Calculated properties

With HSE06 hybrid DFT, we obtain for NaLaBe4N4 (space group I422) a volume per atom of 11.0 Å³/atom.
Calculations on ScGeO3 (space group P-31m) with r2SCAN meta-GGA yield a volume per atom of 14.0 Å³/atom.
Calculations on Ta36SnSi17C18 (space group P-6m2) with GGA-PBEsol yield a volume per atom of 13.6 Å³/atom.
With r2SCAN meta-GGA, we obtain for Ta6B4C5 (space group C2/m) (no spin) a volume per atom of 10.3 Å³/atom.